SiC (silicon carbide), Vac_C-mediated N_C diffusion, 3C, q = +1 / RPA+ on HSE06's orbitals (remark: this method missed its lab check) / migration energy for three-dimensional diffusion: 4.04 eV
SnO2 (tin dioxide), Ca diffusing interstitially, rutile, q = +2 / DFT-HSE06 (remark: this method missed its lab check) / migration barrier along [0 0 1]: 0.23 eV
GaAs (gallium arsenide), Vac_Ga-mediated Ca_Ga diffusion, q = -4 / DFT-HSE06 (remark: The guest and the vacancy have formal charges of one sign, so they may repel, and be kept together only by the definition; The r2SCAN search in 216 sites also met a path whose top is at only about 1.9 eV; The lowest form's or the saddle's largest moves, in the smaller cell and then in HSE06, add up to over 0.8 Å, so HSE06's value is less sure) / migration barrier in all three dimensions: 2.09 eV
TiO2 (titanium dioxide) (P42/mnm), F diffusing interstitially, rutile, q = -1 / DFT-r2SCAN (remark: In r2SCAN a form with the displaced host atom further from the guest, or the host further rearranged, lies up to 0.2 eV below the lowest compact form) / migration barrier along [0 0 1]: 0.26 eV / activation barrier for 3D migration (upper bound): 0.58 eV